gas-phase formation of Sc(SiHCl2)Cl2 and HCl from ScCl3 and SiH2Cl2 by silylation by collision-limit rate theory on ωB97M-V//ωB97X-D3(BJ) (remark: not checked against measurements; no saddle was found, and the real rate may be far lower; a second search found a slower path, over a saddle) => upper limit to log10 of the reaction efficiency k/k_coll at 100 °C (high-pressure limit) -21.4, upper limit to log10 of the reaction efficiency k/k_coll at 200 °C (high-pressure limit) -17.0, upper limit to log10 of the reaction efficiency k/k_coll at 300 °C (high-pressure limit) -14.1, upper limit to log10 of the reaction efficiency k/k_coll at 400 °C (high-pressure limit) -12.0
the gas-phase ligand exchange In(CH3)3 + Al(C2H5)3 → In(C2H5)(CH3)2 + Al(C2H5)2(CH3) by collision-limit rate theory on ωB97M-V//ωB97X-D3(BJ) (remark: not checked against measurements; no saddle was found, and the real rate may be far lower) => upper limit to log10 of the reaction efficiency k/k_coll at 300 °C (high-pressure limit) -0.1, upper limit to log10 of the reaction efficiency k/k_coll at 400 °C (high-pressure limit) -0.1